Relaxed structures from a DFT study of the L10 TiAl(101) / 7.2 Cl atoms per nm² / L10 TiAl(101) junction

They can include metastable forms and reference structures, such as a clean host or a free molecule. Learned potentials proposed many of the starting structures, and made any amorphous part.

One of the parted halves (Al27Cl2Ti27), relaxed in r2SCAN with the first 20 atoms held:
56
Lattice="7.4861 0 0 -3.077 9.2796 0 0 0 38" pbc="T T F"
Ti 4.133 0.444 6.5
Al 6.82 1.372 6.5
Ti 2.021 2.3 6.5
Al 4.707 3.228 6.5
Ti -0.092 4.156 6.5
Al 2.595 5.084 6.5
Ti 5.282 6.012 6.5
Al 0.482 6.94 6.5
Ti 3.169 7.868 6.5
Al -1.63 8.796 6.5
Al 5.764 0.17 8.812
Ti 0.964 1.098 8.812
Al 3.651 2.026 8.812
Ti 6.338 2.954 8.812
Al 1.538 3.882 8.812
Ti 4.225 4.81 8.812
Al -0.574 5.738 8.812
Ti 2.113 6.666 8.812
Al 4.799 7.593 8.812
Ti 0 8.521 8.812
Al 2.606 0.83 11.129
Ti 5.292 1.761 11.116
Al 0.494 2.681 11.112
Ti 3.178 3.629 11.119
Al 5.865 4.542 11.1
Ti 1.057 5.47 11.132
Al 3.737 6.404 11.12
Ti -1.054 7.318 11.118
Al 1.642 8.25 11.139
Ti 4.323 9.166 11.124
Ti 4.281 0.578 13.426
Al 6.946 1.475 13.398
Ti 2.138 2.458 13.427
Al 4.807 3.364 13.411
Ti -0.015 4.249 13.399
Ti 5.368 6.1 13.368
Al 2.659 5.243 13.469
Al 0.586 7.057 13.495
Ti 3.3 7.977 13.477
Al -1.495 8.897 13.462
Al 5.992 0.346 15.722
Ti 1.15 1.278 15.652
Al 3.833 2.142 15.658
Ti 6.442 3.074 15.659
Ti 4.274 5.009 15.654
Al -0.515 5.86 15.693
Al 1.61 4.091 15.82
Al -2.532 7.76 15.798
Ti 0.191 8.661 15.825
Ti 2.164 6.91 15.948
Al 4.965 3.424 17.809
Ti -0.279 1.58 17.922
Al 2.467 2.421 17.865
Ti 4.658 0.758 18.008
Cl 0.973 7.672 18.043
Cl 6.383 0.201 19.665

One of the parted halves (Al27Cl3Ti27), relaxed in r2SCAN with the first 20 atoms held:
57
Lattice="7.4861 0 0 -3.077 9.2796 0 0 0 38" pbc="T T F"
Ti 4.133 0.444 6.5
Al 6.82 1.372 6.5
Ti 2.021 2.3 6.5
Al 4.707 3.228 6.5
Ti -0.092 4.156 6.5
Al 2.595 5.084 6.5
Ti 5.282 6.012 6.5
Al 0.482 6.94 6.5
Ti 3.169 7.868 6.5
Al -1.63 8.796 6.5
Al 5.764 0.17 8.812
Ti 0.964 1.098 8.812
Al 3.651 2.026 8.812
Ti 6.338 2.954 8.812
Al 1.538 3.882 8.812
Ti 4.225 4.81 8.812
Al -0.574 5.738 8.812
Ti 2.113 6.666 8.812
Al 4.799 7.593 8.812
Ti 0 8.521 8.812
Al 2.605 0.823 11.119
Ti 5.289 1.769 11.117
Al 0.492 2.679 11.104
Ti 3.165 3.619 11.115
Al 5.854 4.551 11.11
Ti 1.059 5.462 11.122
Al 3.742 6.399 11.144
Ti -1.053 7.314 11.119
Al 1.645 8.246 11.136
Ti 4.32 9.168 11.121
Ti 4.284 0.583 13.409
Al 6.935 1.474 13.392
Ti 2.133 2.446 13.407
Al 4.796 3.379 13.415
Ti -0.014 4.246 13.38
Ti 5.376 6.125 13.444
Al -1.487 8.914 13.418
Al 2.668 5.23 13.49
Al 0.596 7.054 13.484
Ti 3.309 7.983 13.511
Ti 1.116 1.255 15.628
Al 3.822 2.132 15.646
Ti 6.434 3.079 15.645
Al 5.959 0.348 15.723
Ti 4.257 4.964 15.749
Al -0.466 5.85 15.657
Al 1.598 4.056 15.786
Al -2.499 7.823 15.774
Ti 0.159 8.662 15.795
Ti 2.149 6.871 15.948
Cl 3.93 6.566 17.634
Al 2.457 2.404 17.841
Al 5 3.31 17.823
Ti -0.283 1.549 17.912
Ti 4.624 0.694 18.021
Cl 0.748 7.704 18.052
Cl 6.373 0.129 19.627

One of the parted halves (Al25Cl2Ti25), relaxed in r2SCAN with the first 20 atoms held:
52
Lattice="7.4861 0 0 -3.077 9.2796 0 0 0 38" pbc="T T F"
Al 4.292 0.386 27.722
Ti 6.979 1.313 27.722
Al 2.179 2.241 27.722
Ti 4.866 3.169 27.722
Al 0.067 4.097 27.722
Ti 2.753 5.025 27.722
Al 5.44 5.953 27.722
Ti 0.641 6.881 27.722
Al 3.328 7.809 27.722
Ti -1.472 8.737 27.722
Ti 5.922 0.111 30.035
Al 1.123 1.039 30.035
Ti 3.81 1.967 30.035
Al 6.496 2.895 30.035
Ti 1.697 3.823 30.035
Al 4.384 4.751 30.035
Ti -0.416 5.679 30.035
Al 2.271 6.607 30.035
Ti 4.958 7.535 30.035
Al 0.159 8.463 30.035
Cl 5.289 1.535 18.939
Cl 1.084 5.27 18.942
Al 4.102 0.174 20.77
Ti 6.865 1.222 20.81
Al 2.023 2.074 20.763
Ti 4.778 3.068 20.807
Al -0.095 3.924 20.837
Ti 2.664 4.911 20.785
Al 5.307 5.815 20.781
Ti 0.567 6.781 20.827
Al 3.244 7.682 20.822
Ti -1.575 8.607 20.909
Al 1.007 0.938 23.097
Ti 3.682 1.822 23.062
Al 6.38 2.771 23.113
Ti 1.594 3.709 23.077
Al 4.286 4.633 23.082
Ti -0.519 5.545 23.099
Al 2.184 6.493 23.082
Al 0.054 8.323 23.126
Ti 2.72 9.266 23.083
Ti 4.86 7.423 23.156
Ti 2.653 0.654 25.41
Al 5.34 1.588 25.4
Ti 0.548 2.523 25.416
Al 3.236 3.435 25.401
Ti 5.924 4.377 25.422
Al 1.123 5.295 25.404
Ti 3.809 6.222 25.415
Al -0.985 7.149 25.422
Ti 1.702 8.081 25.418
Al 4.372 9.016 25.42

One of the parted halves (Al25Cl3Ti25), relaxed in r2SCAN with the first 20 atoms held:
53
Lattice="7.4861 0 0 -3.077 9.2796 0 0 0 38" pbc="T T F"
Ti 4.133 0.444 6.5
Al 6.82 1.372 6.5
Ti 2.021 2.3 6.5
Al 4.707 3.228 6.5
Ti -0.092 4.156 6.5
Al 2.595 5.084 6.5
Ti 5.282 6.012 6.5
Al 0.482 6.94 6.5
Ti 3.169 7.868 6.5
Al -1.63 8.796 6.5
Al 5.764 0.17 8.812
Ti 0.964 1.098 8.812
Al 3.651 2.026 8.812
Ti 6.338 2.954 8.812
Al 1.538 3.882 8.812
Ti 4.225 4.81 8.812
Al -0.574 5.738 8.812
Ti 2.113 6.666 8.812
Al 4.799 7.593 8.812
Ti 0 8.521 8.812
Al 2.592 0.83 11.139
Ti 5.288 1.752 11.117
Al 0.492 2.679 11.138
Ti 3.167 3.601 11.116
Al 5.86 4.537 11.119
Ti 1.059 5.468 11.118
Al 3.748 6.388 11.12
Ti -1.061 7.322 11.109
Al 1.628 8.256 11.118
Ti 4.311 9.17 11.114
Ti 4.25 0.586 13.442
Al 4.82 3.36 13.413
Ti 0.03 4.28 13.441
Al 2.706 5.2 13.413
Ti 5.398 6.151 13.429
Al 0.58 7.058 13.431
Ti 3.267 7.977 13.416
Al -1.528 8.937 13.431
Al 6.933 1.473 13.463
Ti 2.14 2.432 13.508
Al 5.891 0.297 15.7
Ti 6.415 3.061 15.697
Al 1.686 4.069 15.72
Ti 4.306 4.901 15.683
Al -0.435 5.907 15.73
Ti 2.203 6.765 15.696
Al -2.535 7.771 15.681
Ti 0.094 8.619 15.701
Ti 1.042 1.178 15.838
Al 3.837 2.218 15.757
Cl 3.832 6.477 17.541
Cl 2.787 0.747 17.614
Cl 0.407 2.896 17.593

One of the parted halves (Al27Cl2Ti27), relaxed in r2SCAN with the first 20 atoms held:
56
Lattice="7.4861 0 0 -3.077 9.2796 0 0 0 38" pbc="T T F"
Al 4.292 0.386 27.722
Ti 6.979 1.313 27.722
Al 2.179 2.241 27.722
Ti 4.866 3.169 27.722
Al 0.067 4.097 27.722
Ti 2.753 5.025 27.722
Al 5.44 5.953 27.722
Ti 0.641 6.881 27.722
Al 3.328 7.809 27.722
Ti -1.472 8.737 27.722
Ti 5.922 0.111 30.035
Al 1.123 1.039 30.035
Ti 3.81 1.967 30.035
Al 6.496 2.895 30.035
Ti 1.697 3.823 30.035
Al 4.384 4.751 30.035
Ti -0.416 5.679 30.035
Al 2.271 6.607 30.035
Ti 4.958 7.535 30.035
Al 0.159 8.463 30.035
Cl 3.651 7.427 16.925
Cl 1.283 5.629 18.61
Ti 1.964 8.024 18.613
Ti 4.488 8.922 18.554
Al 2.825 0.328 18.681
Al 5.283 1.436 18.697
Ti 2.594 4.997 20.641
Al 2.031 2.114 20.66
Al 5.292 5.841 20.72
Ti 6.828 1.152 20.841
Al -0.194 3.889 20.817
Ti 0.565 6.755 20.787
Al 4.237 0.224 20.894
Ti 4.665 3.093 20.856
Al 3.323 7.729 20.853
Ti -1.522 8.621 20.906
Ti 1.571 3.708 22.995
Al 1.009 0.941 23.106
Ti 3.661 1.827 23.102
Al 6.35 2.787 23.11
Al 4.251 4.657 23.067
Ti -0.535 5.547 23.074
Al 2.182 6.483 23.078
Al 0.079 8.313 23.13
Ti 4.874 7.428 23.154
Ti 2.753 9.277 23.176
Ti 2.659 0.643 25.411
Al 5.331 1.596 25.428
Ti 0.539 2.515 25.377
Al 3.217 3.447 25.39
Ti 5.909 4.385 25.424
Al 1.12 5.287 25.382
Ti 3.807 6.229 25.415
Al -0.981 7.139 25.423
Ti 1.704 8.074 25.433
Al 4.386 9.012 25.435

One of the parted halves (Al27Cl2Ti27), relaxed in r2SCAN with the first 20 atoms held:
56
Lattice="7.4861 0 0 -3.077 9.2796 0 0 0 38" pbc="T T F"
Ti 4.133 0.444 6.5
Al 6.82 1.372 6.5
Ti 2.021 2.3 6.5
Al 4.707 3.228 6.5
Ti -0.092 4.156 6.5
Al 2.595 5.084 6.5
Ti 5.282 6.012 6.5
Al 0.482 6.94 6.5
Ti 3.169 7.868 6.5
Al -1.63 8.796 6.5
Al 5.764 0.17 8.812
Ti 0.964 1.098 8.812
Al 3.651 2.026 8.812
Ti 6.338 2.954 8.812
Al 1.538 3.882 8.812
Ti 4.225 4.81 8.812
Al -0.574 5.738 8.812
Ti 2.113 6.666 8.812
Al 4.799 7.593 8.812
Ti 0 8.521 8.812
Al 2.607 0.83 11.129
Ti 5.292 1.761 11.116
Al 0.495 2.681 11.112
Ti 3.179 3.63 11.119
Al 5.865 4.542 11.1
Ti 1.057 5.471 11.132
Al 3.737 6.405 11.12
Ti -1.054 7.319 11.118
Al 1.642 8.25 11.139
Ti 4.323 9.166 11.124
Ti 4.281 0.579 13.426
Al 6.946 1.476 13.398
Ti 2.138 2.459 13.428
Al 4.807 3.365 13.411
Ti -0.014 4.25 13.399
Ti 5.368 6.101 13.368
Al 2.659 5.244 13.468
Al 0.586 7.059 13.495
Ti 3.301 7.978 13.477
Al -1.494 8.898 13.462
Al 5.992 0.347 15.722
Ti 1.15 1.281 15.653
Al 3.833 2.143 15.658
Ti 6.443 3.076 15.659
Ti 4.274 5.011 15.654
Al -0.515 5.861 15.693
Al 1.611 4.093 15.821
Al -2.531 7.762 15.797
Ti 0.192 8.664 15.824
Ti 2.165 6.912 15.949
Al 4.967 3.425 17.809
Ti -0.278 1.581 17.921
Al 2.468 2.425 17.867
Ti 4.659 0.759 18.007
Cl 0.974 7.672 18.043
Cl 6.381 0.206 19.666

One of the parted halves (Al25Cl3Ti25), relaxed in r2SCAN with the first 20 atoms held:
53
Lattice="7.4861 0 0 -3.077 9.2796 0 0 0 38" pbc="T T F"
Al 4.292 0.386 27.722
Ti 6.979 1.313 27.722
Al 2.179 2.241 27.722
Ti 4.866 3.169 27.722
Al 0.067 4.097 27.722
Ti 2.753 5.025 27.722
Al 5.44 5.953 27.722
Ti 0.641 6.881 27.722
Al 3.328 7.809 27.722
Ti -1.472 8.737 27.722
Ti 5.922 0.111 30.035
Al 1.123 1.039 30.035
Ti 3.81 1.967 30.035
Al 6.496 2.895 30.035
Ti 1.697 3.823 30.035
Al 4.384 4.751 30.035
Ti -0.416 5.679 30.035
Al 2.271 6.607 30.035
Ti 4.958 7.535 30.035
Al 0.159 8.463 30.035
Cl 5.159 1.667 18.92
Cl 4.458 8.795 18.943
Cl 1.035 5.216 18.992
Ti 6.902 1.234 20.696
Al 4.107 0.194 20.777
Al 2.053 2.115 20.834
Ti 4.773 3.072 20.835
Ti 2.663 4.926 20.839
Al 5.301 5.783 20.805
Al 3.181 7.622 20.815
Ti -1.548 8.63 20.837
Al -0.084 3.92 20.853
Ti 0.561 6.79 20.851
Ti 2.726 9.259 23.026
Al 1.01 0.938 23.072
Ti 3.694 1.825 23.092
Al 6.395 2.754 23.104
Ti 1.599 3.714 23.119
Al 4.286 4.633 23.104
Ti -0.532 5.54 23.106
Al 2.161 6.491 23.122
Ti 4.836 7.411 23.094
Al 0.047 8.331 23.121
Ti 2.655 0.66 25.417
Al 5.351 1.581 25.396
Ti 0.556 2.521 25.42
Al 3.238 3.435 25.417
Ti 5.927 4.369 25.425
Al 1.119 5.303 25.415
Ti 3.808 6.223 25.417
Al -0.994 7.154 25.415
Ti 1.699 8.09 25.419
Al 4.374 9.012 25.396

One of the parted halves (Al27Cl3Ti27), relaxed in r2SCAN with the first 20 atoms held:
57
Lattice="7.4861 0 0 -3.077 9.2796 0 0 0 38" pbc="T T F"
Ti 4.133 0.444 6.5
Al 6.82 1.372 6.5
Ti 2.021 2.3 6.5
Al 4.707 3.228 6.5
Ti -0.092 4.156 6.5
Al 2.595 5.084 6.5
Ti 5.282 6.012 6.5
Al 0.482 6.94 6.5
Ti 3.169 7.868 6.5
Al -1.63 8.796 6.5
Al 5.764 0.17 8.812
Ti 0.964 1.098 8.812
Al 3.651 2.026 8.812
Ti 6.338 2.954 8.812
Al 1.538 3.882 8.812
Ti 4.225 4.81 8.812
Al -0.574 5.738 8.812
Ti 2.113 6.666 8.812
Al 4.799 7.593 8.812
Ti 0 8.521 8.812
Al 2.605 0.824 11.12
Ti 5.29 1.769 11.117
Al 0.492 2.68 11.104
Ti 3.166 3.62 11.115
Al 5.854 4.551 11.111
Ti 1.059 5.463 11.123
Al 3.742 6.4 11.144
Ti -1.052 7.314 11.12
Al 1.645 8.247 11.136
Ti 4.32 9.169 11.121
Ti 4.284 0.585 13.409
Al 6.936 1.476 13.392
Ti 2.133 2.448 13.408
Al 4.796 3.38 13.415
Ti -0.014 4.248 13.382
Ti 5.376 6.126 13.445
Al -1.487 8.915 13.419
Al 2.668 5.231 13.49
Al 0.596 7.056 13.485
Ti 3.309 7.984 13.511
Ti 1.115 1.257 15.629
Al 3.822 2.134 15.646
Ti 6.435 3.08 15.645
Al 5.96 0.349 15.723
Ti 4.257 4.966 15.75
Al -0.466 5.852 15.659
Al 1.599 4.057 15.787
Al -2.5 7.824 15.776
Ti 0.16 8.664 15.796
Ti 2.149 6.873 15.949
Cl 3.929 6.569 17.635
Al 2.459 2.405 17.843
Al 5.001 3.311 17.823
Ti -0.284 1.549 17.913
Ti 4.625 0.695 18.019
Cl 0.746 7.707 18.053
Cl 6.369 0.132 19.631

One of the parted halves (Al25Cl2Ti25), relaxed in r2SCAN with the first 20 atoms held:
52
Lattice="7.4861 0 0 -3.077 9.2796 0 0 0 38" pbc="T T F"
Al 4.292 0.386 27.722
Ti 6.979 1.313 27.722
Al 2.179 2.241 27.722
Ti 4.866 3.169 27.722
Al 0.067 4.097 27.722
Ti 2.753 5.025 27.722
Al 5.44 5.953 27.722
Ti 0.641 6.881 27.722
Al 3.328 7.809 27.722
Ti -1.472 8.737 27.722
Ti 5.922 0.111 30.035
Al 1.123 1.039 30.035
Ti 3.81 1.967 30.035
Al 6.496 2.895 30.035
Ti 1.697 3.823 30.035
Al 4.384 4.751 30.035
Ti -0.416 5.679 30.035
Al 2.271 6.607 30.035
Ti 4.958 7.535 30.035
Al 0.159 8.463 30.035
Cl 3.192 3.409 18.939
Cl 4.31 8.944 18.942
Al 4.126 0.209 20.765
Ti 6.885 1.204 20.81
Al 2.01 2.058 20.838
Ti 4.768 3.048 20.783
Al -0.075 3.953 20.78
Ti 2.672 4.917 20.828
Al 5.351 5.818 20.824
Al 3.132 7.59 20.769
Ti -1.592 8.638 20.812
Ti 0.532 6.741 20.911
Al 1.001 0.91 23.115
Ti 3.701 1.847 23.076
Al 6.392 2.772 23.082
Ti 1.588 3.683 23.099
Al 4.291 4.632 23.083
Al 2.163 6.461 23.127
Ti 4.828 7.406 23.084
Al 0.037 8.356 23.097
Ti 2.712 9.239 23.06
Ti -0.518 5.562 23.158
Ti 2.658 0.664 25.416
Al 5.345 1.575 25.401
Ti 0.548 2.519 25.422
Al 3.233 3.436 25.403
Ti 5.919 4.363 25.416
Al 1.125 5.29 25.423
Ti 3.812 6.222 25.418
Al -1.004 7.157 25.421
Ti 1.686 8.074 25.41
Al 4.372 9.009 25.401

One of the parted halves (Al25Cl3Ti25, net moment 11.7 μB), relaxed in r2SCAN with the first 20 atoms held:
53
Lattice="7.4861 0 0 -3.077 9.2796 0 0 0 38" pbc="T T F"
Ti 4.133 0.444 6.5
Al 6.82 1.372 6.5
Ti 2.021 2.3 6.5
Al 4.707 3.228 6.5
Ti -0.092 4.156 6.5
Al 2.595 5.084 6.5
Ti 5.282 6.012 6.5
Al 0.482 6.94 6.5
Ti 3.169 7.868 6.5
Al -1.63 8.796 6.5
Al 5.764 0.17 8.812
Ti 0.964 1.098 8.812
Al 3.651 2.026 8.812
Ti 6.338 2.954 8.812
Al 1.538 3.882 8.812
Ti 4.225 4.81 8.812
Al -0.574 5.738 8.812
Ti 2.113 6.666 8.812
Al 4.799 7.593 8.812
Ti 0 8.521 8.812
Al 2.599 0.831 11.142
Ti 5.295 1.759 11.118
Al 0.497 2.685 11.137
Ti 3.167 3.601 11.119
Al 5.861 4.542 11.119
Ti 1.067 5.476 11.119
Al 3.752 6.391 11.121
Ti -1.057 7.323 11.11
Al 1.633 8.261 11.114
Ti 4.319 9.175 11.121
Al 4.828 3.37 13.404
Ti 0.035 4.292 13.442
Al 2.72 5.216 13.416
Al 0.592 7.072 13.417
Ti 3.279 7.987 13.428
Al -1.51 8.953 13.437
Ti 4.27 0.599 13.459
Al 6.957 1.494 13.463
Ti 2.149 2.442 13.522
Ti 5.409 6.167 13.452
Al 5.955 0.362 15.694
Ti 6.446 3.125 15.672
Al 1.717 4.116 15.705
Ti 4.372 4.943 15.683
Al -0.39 5.956 15.723
Ti 2.234 6.838 15.691
Al -2.501 7.817 15.706
Ti 0.152 8.65 15.673
Al 3.868 2.249 15.762
Ti 1.1 1.246 15.87
Cl 2.855 0.794 17.619
Cl 0.454 2.966 17.597
Cl 3.863 6.51 17.557

One of the parted halves (Al27Cl2Ti27, net moment 4.4 μB), relaxed in r2SCAN with the first 20 atoms held:
56
Lattice="7.4861 0 0 -3.077 9.2796 0 0 0 38" pbc="T T F"
Al 4.292 0.386 27.722
Ti 6.979 1.313 27.722
Al 2.179 2.241 27.722
Ti 4.866 3.169 27.722
Al 0.067 4.097 27.722
Ti 2.753 5.025 27.722
Al 5.44 5.953 27.722
Ti 0.641 6.881 27.722
Al 3.328 7.809 27.722
Ti -1.472 8.737 27.722
Ti 5.922 0.111 30.035
Al 1.123 1.039 30.035
Ti 3.81 1.967 30.035
Al 6.496 2.895 30.035
Ti 1.697 3.823 30.035
Al 4.384 4.751 30.035
Ti -0.416 5.679 30.035
Al 2.271 6.607 30.035
Ti 4.958 7.535 30.035
Al 0.159 8.463 30.035
Cl 3.685 7.655 16.914
Al 2.885 0.418 18.6
Cl 1.296 5.632 18.55
Ti 1.98 8.02 18.594
Ti -2.903 9.147 18.587
Al 5.281 1.485 18.726
Al 1.942 2.049 20.623
Ti 2.57 4.936 20.643
Al 5.264 5.795 20.706
Ti 0.515 6.712 20.745
Al -0.259 3.856 20.799
Al 4.214 0.185 20.881
Ti 6.785 1.139 20.87
Ti 4.589 3.049 20.877
Al 3.303 7.698 20.869
Ti -1.532 8.571 20.853
Ti 1.548 3.68 22.955
Al 0.995 0.903 23.083
Ti 3.638 1.805 23.09
Al 6.327 2.773 23.112
Al 4.228 4.645 23.074
Ti -0.555 5.52 23.081
Al 2.159 6.467 23.073
Ti 4.862 7.407 23.145
Al 0.059 8.288 23.119
Ti 2.732 9.264 23.195
Ti 2.65 0.634 25.406
Al 5.323 1.598 25.437
Ti 0.533 2.509 25.368
Al 3.212 3.444 25.39
Ti 5.909 4.385 25.417
Al 1.125 5.281 25.381
Ti 3.808 6.229 25.415
Al -0.984 7.138 25.423
Ti 1.697 8.07 25.432
Al 4.384 9.007 25.438
